Computed values

r²SCAN predicts that Ga3CoHf3 (C2/m) has a density of states N(E) averaged over approximately E_F ± 0.4 eV of 0.616 states/eV per atom.
HSE gives GaInAu3Sb (P2_1/m) a density of states N(E) averaged over approximately E_F ± 0.4 eV of 0.310 states/eV per atom.
optB88-vdW predicts that a titanium-for-hafnium substitution (Ti_Hf) in Hf6CN (P-31c) (1 of 24 replaced) has a density of states N(E) averaged over approximately E_F ± 0.4 eV of 0.722 states/eV per atom.
r²SCAN predicts that a neutral nickel vacancy (V_Ni) (site 1 of 3) in Ni9LaMg2 (R-3m) (36-atom supercell) has a density of states N(E) averaged over approximately E_F ± 0.4 eV of 0.888 states/eV per atom, a spin polarization around the Fermi energy of -44.70 %, a net μ_spin per cell of 9.268 μB and a maximum local spin moment of 0.522 μB.
AM05+U gives YbGd2In3 (P-3m1) (remark: 4f moments left out) a density of states N(E) averaged over approximately E_F ± 0.4 eV of 0.587 states/eV per atom, a spin polarization around the Fermi energy of 5.80 % and a maximum local spin moment of 6.996 μB.
r²SCAN gives Zr substituting for La in orthorhombic LaFeO3 (Pnma) (1 in 8) a density of states N(E) averaged over approximately E_F ± 0.4 eV of 0.228 states/eV per atom, a spin polarization around the Fermi energy of -88.62 %, a net μ_spin per cell of 39 μB and a maximum local spin moment of 4.015 μB.
HSE predicts that Ag5Au7 (C2/m) (remark: doubtful) has a density of states N(E) averaged over approximately E_F ± 0.4 eV of 0.210 states/eV per atom.
HSE gives Pb substituting for Ti (site 2 of 2) in D024 TiPd3 (P63/mmc) (1 in 12) a density of states N(E) averaged over approximately E_F ± 0.4 eV of 0.238 states/eV per atom.
GGA-PBEsol gives a zirconium-for-titanium substitution (Zr_Ti) in CoTiAs (Pnma) (1 of 8 replaced) a density of states N(E) averaged over approximately E_F ± 0.4 eV of 0.563 states/eV per atom.
r2SCAN+D3(BJ) gives a neutral scandium vacancy (V_Sc) (5-fold site) in Sc10As3Se3 (P31m) (48-atom supercell) a density of states N(E) averaged over approximately E_F ± 0.4 eV of 0.679 states/eV per atom.
vdW-DF-C09 gives a neutral ruthenium self-interstitial (Ru_i) in In5Ru4La9 (I4/mmm) (36-atom supercell) a density of states N(E) averaged over approximately E_F ± 0.4 eV of 0.731 states/eV per atom.
vdW-DF predicts that neutral iridium on the scandium site (Ir_Sc) (next to 4 Al, 4 Ir and 6 Sc) in Al3IrSc4 (Pmmm) (32-atom supercell) has a density of states N(E) averaged over approximately E_F ± 0.4 eV of 0.477 states/eV per atom.
GGA-PBEsol predicts that Ga3Cu2Mn (P4/mmm) has a density of states N(E) averaged over approximately E_F ± 0.4 eV of 0.424 states/eV per atom, a spin polarization around the Fermi energy of -5.78 % and a maximum local spin moment of 2.398 μB.
optB88-vdW gives LaCu7O12 (Im-3) a density of states N(E) averaged over approximately E_F ± 0.4 eV of 0.458 states/eV per atom.
optPBE-vdW predicts that a strontium-for-neptunium substitution (Sr_Np) in NpH3 (P-3m1) (1 of 12 replaced) has a density of states N(E) averaged over approximately E_F ± 0.4 eV of 0.801 states/eV per atom, a spin polarization around the Fermi energy of 10.42 %, a net μ_spin per cell of 4.419 μB and a maximum local spin moment of 3.610 μB.
r²SCAN gives a neutral Y-on-Pt antisite (site 1 of 3) in Y2Pt4GeSi3 (P-4m2) (30-atom cell) a density of states N(E) averaged over approximately E_F ± 0.4 eV of 0.367 states/eV per atom.
r²SCAN predicts that Pb substituting for Pt (site 2 of 3) in PtNiAl3 (P3m1) (1 in 12) has a density of states N(E) averaged over approximately E_F ± 0.4 eV of 0.210 states/eV per atom.
r2SCAN+D3(BJ) predicts that a neutral Ta vacancy in TaMoS4 (P1) (36-atom cell) has a density of states N(E) averaged over approximately E_F ± 0.4 eV of 0.473 states/eV per atom.
r²SCAN predicts that In6Ag3Sr2 (P-62m) has a density of states N(E) averaged over approximately E_F ± 0.4 eV of 0.375 states/eV per atom.
HSE predicts that a neutral Ga-on-Rh antisite in Ir2RhGa4 (I4/mmm) (28-atom cell) has a density of states N(E) averaged over approximately E_F ± 0.4 eV of 0.320 states/eV per atom.
GGA-PBEsol predicts that Ga3CoSc3Ge2 (P31m) has a density of states N(E) averaged over approximately E_F ± 0.4 eV of 0.361 states/eV per atom.
GFN1-xTB (tight binding) gives Ti8PbO9 (R3m) (close pair) a density of states N(E) averaged over approximately E_F ± 0.4 eV of 1.713 states/eV per atom.
SG4 predicts that Ir4LaB4 (P4_2/n) has a density of states N(E) averaged over approximately E_F ± 0.4 eV of 0.342 states/eV per atom.
vdW-DF3-opt2 gives a neutral As vacancy in YAsTe (P4/nmm) (48-atom cell) a density of states N(E) averaged over approximately E_F ± 0.4 eV of 0.356 states/eV per atom.
HSE gives RhPd4 (C2/m) (remark: doubtful: a missing or small moment may come from starting with too little spin, or none) a density of states N(E) averaged over approximately E_F ± 0.4 eV of 1.154 states/eV per atom.
HSE gives Cd substituting for Co in Mn2FeCoN4 (I-4) (1 in 4) a density of states N(E) averaged over approximately E_F ± 0.4 eV of 0.262 states/eV per atom.
GGA-PBEsol gives a neutral Ti-on-Mo antisite in Ti3MoAl2 (P-3m1) (54-atom cell) a density of states N(E) averaged over approximately E_F ± 0.4 eV of 0.660 states/eV per atom.
DFT-LDA gives famatinite-type Cu3AsSe4 a density of states N(E) averaged over approximately E_F ± 0.4 eV of 0.423 states/eV per atom.
HSE gives a gold-for-palladium substitution (Au_Pd) (14-fold site) in In3Pd4Mg2 (P-3m1) (1 of 16 replaced) a density of states N(E) averaged over approximately E_F ± 0.4 eV of 0.279 states/eV per atom.
GGA-PBEsol predicts that an oxygen-for-carbon substitution (O_C) in CoYC (P4_2/mmc) (1 of 8 replaced) has a density of states N(E) averaged over approximately E_F ± 0.4 eV of 0.668 states/eV per atom and a maximum local spin moment of 0.000 μB.
DFT-LDA gives Ge substituting for In in Hf4ZnInC2 (P-6m2) (1 in 4) a density of states N(E) averaged over approximately E_F ± 0.4 eV of 0.484 states/eV per atom.
TM gives a chlorine-for-oxygen substitution (Cl_O) (next to 4 Ba and 2 La) in LaBa3O4 (P-1) (1 of 16 replaced) a density of states N(E) averaged over approximately E_F ± 0.4 eV of 0.279 states/eV per atom.